DFT results

Calculations on InSbS2 [Pc] with DFT (r2SCAN) yield a static dielectric constant of 29.

With DFT (r2SCAN), we obtain for Cs2RbGaF6 (cesium rubidium gallium fluoride) [Fm-3m] a static dielectric constant of 8.

Calculations on NaPa3O8 (sodium protactinium oxide) [Pm-3m] with r²SCAN+rVV10 yield a static dielectric constant of 25.

With r²SCAN+rVV10, we obtain for Cs2SiAs2 [Ibam] a static dielectric constant of 9.

With r²SCAN+rVV10, we obtain for NaPbP (sodium lead phosphide) [P63mc] a static dielectric constant of 15.

Calculations on YP2O6F [I212121] with DFT (r2SCAN) yield a static dielectric constant of 7.

Calculations on RbK2TbCl6 (rubidium potassium terbium chloride) [R3] with DFT (r2SCAN) yield a static dielectric constant of 6.

With DFT (r2SCAN), we obtain for RbSbS2 [C2/c] a static dielectric constant of 15.

Calculations on Sr4Re7O28Cl [P1] with DFT (r2SCAN) yield a static dielectric constant of 5.

Calculations on CaCO3 [P6322] with DFT (r2SCAN) yield a static dielectric constant of 7. Experimentally, CaCO3 (calcite, R-3c) has a static permittivity of 8.

Calculations on Ge3Br4Cl2 [P-1] with r²SCAN+rVV10 yield a static dielectric constant of 51.

Calculations on Na3TeF [P63/mmc] with DFT (r2SCAN) yield a static dielectric constant of 11.